DFT results

compound & space group & system & functional & remark & surface formation energy [J m-2] & measured \\
\hline
Co4Ni5 & I4/mmm & (001) surface, 5.2 Å film & EAM (force field) & - & 1.97 & - \\
Ti4Co5Ag & P4/mmm & (110) slab, thickness t = 4.2 Å & PET-OMat-S (machine-learned potential) & - & 1.67 & - \\
CoPd2Al3 & P4/mmm & (110) slab, thickness t = 8.2 Å & N12 & doubtful: it includes the strain energy of another functional's geometry & 1.79 & - \\
Y2PtIn & P4/mmm & (110) slab, thickness t = 12.5 Å & r2SCAN+SOC & - & 0.99 & - \\
MgPd5Ag4 & P4/mmm & (110) slab, thickness t = 8.9 Å & HISS & doubtful: it includes the strain energy of another functional's geometry & 1.08 & - \\
PbCdOCl2 & P2_1/c & (010) slab, thickness t = 18.1 Å & r2SCAN+rVV10 & - & 0.35 & - \\
Sc2SbSe & Pmmn & (001) slab, thickness t = 6.9 Å & LDA & doubtful: it includes the strain energy of another functional's geometry & 1.12 & - \\
B3N2As & I-4m2 & (100) surface, 7.1 Å film & PBEsol & - & 0.66 & - \\
Li2Ba2PSb & P-6m2 & (11-20) slab, thickness t = 4.7 Å & LDA & doubtful: it includes the strain energy of another functional's geometry & 0.57 & - \\
YIr4Ga6 & I-42m & (001) slab, thickness t = 4.6 Å & HSE06 & doubtful: it includes the strain energy of another functional's geometry & 1.75 & - \\
ZnAs2 & P4_32_12 & (100) slab, thickness t = 8.0 Å & LDA & doubtful: it includes the strain energy of another functional's geometry & 0.87 & - \\
PdTl2Br2Cl4 & I4/mmm & (100) surface, 10.4 Å film & PBEsol & - & 0.09 & - \\
AuSnSb2 & I-42d & (110) surface, 9.0 Å film & HSE06 & doubtful: it includes the strain energy of another functional's geometry & 0.36 & - \\
hexagonal close-packed Ti & - & (10-11) slab, thickness t = 15.4 Å & HSE06 & doubtful: it includes the strain energy of another functional's geometry & 2.20 & Ti (P63/mmc): mean surface energy = 1.7 J/m² \\
SrTaIr & P4/nmm & (100) slab, thickness t = 4.5 Å & r²SCAN & - & 1.34 & - \\
Cd3Zn2S5 & Imm2 & (100) slab, thickness t = 7.9 Å & PET-OMat-S (machine-learned potential) & - & 0.34 & - \\
ZrTiN2 & P-3m1 & (10-10) slab, thickness t = 3.6 Å & PBEsol & - & 2.94 & - \\
Cd2HgSSe2 & Cmc2_1 & (010) slab, thickness t = 3.7 Å & r2SCAN+SOC & doubtful: it includes the strain energy of another functional's geometry & 0.25 & - \\
TlAsF6 & R-3 & (11-20) slab, thickness t = 11.3 Å & r²SCAN & - & 0.11 & - \\
Mo6Cr7 & R-3m & (10-11) slab, thickness t = 4.1 Å & PBEsol & doubtful & 3.46 & - \\
In3Te & R-3m & (11-20) surface, 8.2 Å film & PBEsol & - & 0.37 & - \\
VWSn & I4/mmm & (101) slab, thickness t = 12.5 Å & PBEsol & - & 2.24 & - \\
Rh5Zn4Si & P4/mmm & (110) slab, thickness t = 6.2 Å & rev-vdW-DF2 & doubtful: it includes the strain energy of another functional's geometry & 1.90 & - \\
Lu2Zr2O7 & C2/m & (110) slab, thickness t = 16.3 Å & r²SCAN & - & 1.32 & - \\
Pd4Au2Cu5 & C2/m & (100) surface, 6.4 Å film & EAM (force field) & - & 1.69 & - \\
FeB & Pnma & (001) slab, thickness t = 7.9 Å & PBEsol & - & 3.35 & - \\
Ti2Pd2GaSb & I-42d & (110) surface, 8.5 Å film & r²SCAN & doubtful: it includes the strain energy of another functional's geometry & 1.72 & - \\
Sr2Cu2Zn & Immm & (100) slab, thickness t = 8.5 Å & LDA & doubtful: it includes the strain energy of another functional's geometry & 0.81 & - \\
Sn2SiGe2 & C2/m & (010) slab, thickness t = 3.8 Å & WC & doubtful: it includes the strain energy of another functional's geometry & 0.61 & - \\
Pt3Cu2 & P4/m & (110) slab, thickness t = 17.2 Å & r2SCAN+SOC & doubtful: it includes the strain energy of another functional's geometry & 2.08 & - \\
YScGe2 & Pmc2_1 & (010) slab, thickness t = 11.1 Å & HSE06 & doubtful: it includes the strain energy of another functional's geometry & 1.54 & - \\
Na2Li2IrO4 & C2/m & (001) slab, thickness t = 18.0 Å & r2SCAN+rVV10 & doubtful: it includes the strain energy of another functional's geometry & 0.57 & - \\